Computed values

Within one-shot HSE06 on r²SCAN+rVV10 orbitals and geometries, a free-standing (101) slab of polar orthorhombic (Pca21) HfO2 with 8 cation layers (polar axis [001], adsorbates: F⁻ (positive face) and H⁺ (negative face), 1 each per 36 Å²) (remark: not checked against measurements; the bare film is only metastable) is found to have an energy change from the bare film (per pair of charges put on the faces, taking up HF, negative if favorable) of -3.561 eV.
a free-standing (100) film of 6 cation layers cut from antipolar orthorhombic (Pbca) Hf0.5Zr0.5O2 (indexed on a 10.0 × 5.2 × 5.1 Å cell, Hf and Zr in alternate planes, with 1 HF taken up on each face per 27 Å² cell) was studied in LDA on r²SCAN+rVV10 geometries (remark: not checked against measurements; the bare film is only metastable), where its energy change from the bare film (per HF taken up, negative if favorable) equals -2.551 eV.
a free-standing (100) film of 6 cation layers cut from polar orthorhombic (Pca21) ZrO2 (polar axis c, with 1 × (O replaced by NH) on each face per 26 Å² cell) was studied in r²SCAN on r²SCAN+rVV10 geometries (remark: not checked against measurements; the bare film is only metastable), where its energy change from the bare film (per O replaced by NH, taking up NH3 and giving off H2O, negative if favorable) equals 1.133 eV.